First-principles data

Formula	Symmetry	System	Functional	Remark	Distance between P and its 4 nearest Sb neighbours [Å]	P–Sb stretching force constant for the 4 nearest Sb neighbors [eV/Å²]
AlSb	No. 216	P-for-Al substitution, charge +1, 1 unpaired electron	PBEsol	its small supercell probably lowers the symmetry; from a small supercell, whose images affect the defect strongly	2.67	3.3